First-principles data

Compound & Symmetry & Theory & Remark & Surface energy [J/m²] \\
\hline
WTa$_2$LuDyCaN$_6$(312) & #20 & r²SCAN & may be polar & 2.14 \\